Calculated properties

Be₂Sn₂AsP₃ (space group C2), (1 1 1) surface plane by r²SCAN+rVV10 (remark: may be polar) => surface energy γ 1.10 J/m^2
CaAl₅ (space group P6/mmm), (213̄1) surface plane by r²SCAN+rVV10 => surface energy γ 1.02 J/m^2
TaMoO₅ (space group C2/c), (1 1 2̄) surface plane by r²SCAN+U+rVV10 => surface energy γ 0.88 J/m^2
V₄SiC₃ (space group P6₃/mmc), (101̄1) surface plane by r2SCAN => surface energy γ 1.99 J/m^2
LiPd (space group P6̄m2), (101̄0) surface plane by r2SCAN => surface energy γ 1.21 J/m^2
GdY3Fe4O12 (space group Pm), (001) surface by r2SCAN => surface energy γ 1.31 J/m^2
TlYTe2 (space group R-3m), (0001) surface, another cut by r²SCAN+rVV10 (remark: may be polar) => surface energy γ 0.72 J/m^2
Ni2Ta9S6 (space group P-62m), (10-10) surface, no spin by r2SCAN => surface energy γ 1.24 J/m^2
SmAgAs2 (space group Pnma), (211) surface by r2SCAN => surface energy γ 0.98 J/m^2
Ag16Ta15TcO48 (space group P1), (101) surface by r2SCAN (remark: may be polar) => surface energy γ 1.28 J/m^2
MnSnF₄ (space group P1̄), (1 1̄ 1) surface plane by r²SCAN+U => surface energy γ 0.30 J/m^2
Mg2Cu3Si (space group P63/mmc), (20-21) surface by r2SCAN => surface energy γ 1.48 J/m^2